formula & space group & method & remark & calculated band gap Eg [eV] & experimental value \\
\hline
Ag2InBS4 & I-4 & HSE06 & - & 2.20 & - \\
Ca2Mg(PO4)2 & P21/c & HSE06 & - & 7.16 & - \\
orthorhombic germanium(II) telluride & - & HSE06+D3 & - & 0.41 & GeTe (amorphous): optical gap 0.7 eV (298 K, Tauc gap) \\
MgSc2O4 & Fd-3m & HSE06 & - & 5.73 & - \\
Na4Sr2SiAs4 & Cmc2_1 & HSE06 & - & 1.26 & - \\
Rb8Ta6O19 & I4/m & HSE06 & - & 5.02 & - \\
rhabdophane-type samarium(III) phosphate & P6_422 & HSE06 & 4f levels left out & 7.16 & - \\
La4ThN4 & R-3m & r2SCAN & - & 0.00 & - \\
NaLuTe2 & R-3m & HSE06 & - & 1.88 & - \\
LiV2O4 & Fd-3m & r2SCAN & - & 0.00 & - \\
YAgTe2 & P-421m & HSE06 & - & 1.46 & - \\
antimonselite (diantimony triselenide) & - & HSE06 & - & 1.40 & band gap 1.15 eV \\